Calculated properties

Q: What does r2SCAN give for Nb12ZnSn3 (Pmmm)?
A: The ε2^inter(0.5 eV) is 103, the ε2^inter(0.75 eV) is 62, the ε2^inter(1 eV) is 32, the ε2^inter(1.25 eV) is 35, the ε2^inter(1.5 eV) is 33 and the ε2^inter(2 eV) is 27.

Task: estimate the r2SCAN result for Ti2CoRhAs2 (Pm).
Answer: dNN(Ti–Co) 2.38 Å, dNN(Co–As) 2.39 Å and dNN(Ti–Rh) 2.49 Å

Q: What does r2SCAN give for LaTiNbIr2 (I-4m2)?
A: The K0 is 152 GPa.

Q: What does r2SCAN give for ZrTa5C6 (C2/m)?
A: The elastic shear modulus is 222 GPa, the elastic modulus (E) is 541 GPa, the Poisson's ratio σ is 0.22, the ρ_calc is 13 g/cm³, the K is 321 GPa and the elastic anisotropy (universal index) is 0.20.

Q: What does r2SCAN+rVV10 give for CsRb2GaAs2 (Ibam)?
A: The hole effective mass along the a axis is 1.1 m_e, the m*h,∥c is 1.4 m_e and the effective mass of holes in the b direction is 4.5 m_e.

Q: What does r2SCAN+rVV10 give for C12H12NO2P (P21)?
A: The conduction-band effective mass along b is 3.7 m_e, the mn* at 11° to the bc-plane normal is 6.9 m_e and the me* at 11° from c is 30 m_e.

Task: estimate the r2SCAN+U result for CuRhO3 (Cmmm).
Answer: dNN(Cu–O) 1.84 Å and dNN(Rh–O) 1.96 Å

Q: What does r2SCAN give for BaMg2Sn2 (P4/nmm)?
A: The worst-axis ρ0λ is 533 ×10⁻¹⁶ Ω m².